Q: What does HSE06 on r²SCAN+rVV10 geometries give for Pca2₁ Hf0.5Zr0.5O2 with 12.5% Nd on cation sites, compensated by vacancies on 3.12% of O sites (stress-free, one quasi-random Hf14Zr14Nd4O62 cell, uniform polarization reversal with oxygen crossing the cation planes, through Pbcm) (remark: 4f levels left out)?
A: The theoretical band gap (at the transition state) is 4.73 eV.

Q: What does r2SCAN meta-GGA give for B_Si–H_i in β-Si3N4 in P6_3/m (net spin 0 μB at charge 0 and 1 μB at charge -1, in a metastable form at charge 0) (remark: one charge is never the lowest (negative U); this method missed its lab check)?
A: The (0/−) CTL above the VBM is 3.97 eV and the (0/−) CTL below the CBM is 1.01 eV.

Task: estimate the r2SCAN meta-GGA result for an O atom (bonded to 2 In and 1 Ga; 2.79 Å from the defect) at an O vacancy holding two H (charge 0; as two H on metals; the missing O was bonded to 2 In and 1 Zn; nearest metals In at 2.1 Å, In at 2.5 Å, Zn at 2.5 Å, Zn at 2.6 Å and Zn at 3.7 Å) in amorphous InGaZnO4 with a low mass density of 4.75 g cm⁻³ (remark: not checked against measurements; a learned potential made the glass; with the core hole its sign may differ).
Answer: initial-state contribution to the O 1s binding energy shift from the average over O atoms in the defect-free film 0.40 eV and initial-state O 1s core-level binding energy shift relative to the same atom in the defect-free structure -0.06 eV

Task: estimate the rev-vdW-DF2 result for the band of the Ge-H stretch of GeH bonded to B, Ge and two Si (one mode per cell) at the reacting site after the step BH3(g) + H* → BH2* + H2(g) (at a surface Ge atom next to Ge) on Si(001)(2×1)-H (2.4 nm² cell) (remark: the product may have lower forms).
Answer: d_avg of the bonds involved in the stretching mode 1.563 Å